Computed values

clean copper (110) surface, reaction Ru(EtCp)2 → C14H17Ru* + H* (by C-H scission; Ru(EtCp)2 = bis(ethylcyclopentadienyl)ruthenium), lateral cell area: 1.08 nm² by optB88-vdW//r2SCAN+rVV10 (remark: r2SCAN+rVV10 missed its lab check on barriers; crowded by its periodic images) -> activation barrier (from the adsorbed state) 1.00 eV